DFT-r2SCAN run on Cu₆PdZn (space group P-6m2, #187) finished: heat of formation = -0.07 eV atom⁻¹
r2SCAN+rVV10 run on Nb₂S₆Ti (space group C2/m, #12) finished: heat of formation = -1.29 eV atom⁻¹